DFT results

Formula  System  Functional  Remark  Result
a free-standing (01-12) film of 14 cation layers cut from α (corundum, R-3c) Al2O3  indexed on a 4.8 × 4.8 × 13.0 Å cell, bare  r²SCAN+rVV10  not checked against measurements  effective coordination number (ECoN) of cation layer 1, counted from the surface (average of the two surfaces) 4.8; effective coordination number (ECoN) of cation layer 2, counted from the surface (average of the two surfaces) 5.8; effective coordination number (ECoN) of cation layer 3, counted from the surface (average of the two surfaces) 5.8; effective coordination number (ECoN) of cation layer 4, counted from the surface (average of the two surfaces) 5.8; effective coordination number (ECoN) of cation layer 5, counted from the surface (average of the two surfaces) 5.8; effective coordination number (ECoN) of cation layer 6, counted from the surface (average of the two surfaces) 5.8
a free-standing (111) film of 2 cation layers cut from polar orthorhombic (Pca21) HfO2  polar axis c, with 4 × (O replaced by 2 F) on each face per 45 Å² cell, faces named by its polarization as cut  r²SCAN+rVV10  not checked against measurements; the film left that phase as it relaxed, and what it became depends on the search; the phase may yet survive in DFT  effective CN in cation plane 1, counted from the surface toward which the polarization points 6.9; effective CN in cation plane 2, counted from the surface toward which the polarization points 6.6
freestanding (11-20)-oriented film of wurtzite ZnO (P63mc, 10 cation layers thick)  in-plane lattice relaxed, with areas as cut, bare  r²SCAN+rVV10  not checked against measurements  effective coordination number (ECoN) of cation layer 1, counted from the surface (average of the two surfaces) 3.0; effective coordination number (ECoN) of cation layer 2, counted from the surface (average of the two surfaces) 4.0; effective coordination number (ECoN) of cation layer 3, counted from the surface (average of the two surfaces) 4.0; effective coordination number (ECoN) of cation layer 4, counted from the surface (average of the two surfaces) 4.0; effective coordination number (ECoN) of cation layer 5, counted from the surface (average of the two surfaces) 4.0
free-standing Hf0.5Zr0.5O2 slab (parent phase: polar orthorhombic Pca21, orientation: (001), cation layers: 6)  polar axis c, Hf and Zr in alternate planes, 1×2 cell, with 3 × (OH⁻ added on the positive face and H⁺ added on the negative face) per 53 Å² cell  r²SCAN+rVV10  not checked against measurements  effective CN in cation plane 1, counted from the surface toward which the polarization points 5.8; effective CN in cation plane 2, counted from the surface toward which the polarization points 6.7; effective CN in cation plane 3, counted from the surface toward which the polarization points 6.7; effective CN in cation plane 4, counted from the surface toward which the polarization points 6.7; effective CN in cation plane 5, counted from the surface toward which the polarization points 6.6; effective CN in cation plane 6, counted from the surface toward which the polarization points 5.8
free-standing ZrO2 slab (parent phase: polar orthorhombic Pca21, orientation: (110), cation layers: 5)  polar axis c, bare  r²SCAN+rVV10  not checked against measurements  effective coordination number (ECoN) of cation layer 1 from the higher-vacuum-level surface 4.4; effective coordination number (ECoN) of cation layer 2 from the higher-vacuum-level surface 6.6; effective coordination number (ECoN) of cation layer 3 from the higher-vacuum-level surface 6.8; effective coordination number (ECoN) of cation layer 4 from the higher-vacuum-level surface 6.6; effective coordination number (ECoN) of cation layer 5 from the higher-vacuum-level surface 5.2
a free-standing (01-12) film of 14 cation layers cut from α (corundum, R-3c) Ga2O3  indexed on a 5.0 × 5.0 × 13.4 Å cell, bare  r²SCAN+rVV10  not checked against measurements  effective coordination number (ECoN) of cation layer 1, counted from the surface (average of the two surfaces) 4.7; effective coordination number (ECoN) of cation layer 2, counted from the surface (average of the two surfaces) 5.75; effective coordination number (ECoN) of cation layer 3, counted from the surface (average of the two surfaces) 5.7; effective coordination number (ECoN) of cation layer 4, counted from the surface (average of the two surfaces) 5.7; effective coordination number (ECoN) of cation layer 5, counted from the surface (average of the two surfaces) 5.75; effective coordination number (ECoN) of cation layer 6, counted from the surface (average of the two surfaces) 5.7
unsupported 3-cation-layer slab model of the rutile (P42/mnm) GeO2 (001) surface  bare, held to its symmetry  r²SCAN+rVV10  not checked against measurements; keeps its phase only while its symmetry is held  effective coordination number (ECoN) of cation layer 1, counted from the surface (average of the two surfaces) 3.9; effective coordination number (ECoN) of cation layer 2, counted from the surface (average of the two surfaces) 5.0
free-standing (01-11) film of 6 cation layers cut from hexagonal (P-3m1) La2O3  indexed on a 3.9 × 3.9 × 6.1 Å cell, 2×1 cell, with 1 NH3 taken up on each face per 55 Å² cell  r²SCAN+rVV10  not checked against measurements  effective coordination number (ECoN) of cation layer 1, counted from the surface (average of the two surfaces) 5.6; effective coordination number (ECoN) of cation layer 2, counted from the surface (average of the two surfaces) 6.0; effective coordination number (ECoN) of cation layer 3, counted from the surface (average of the two surfaces) 5.9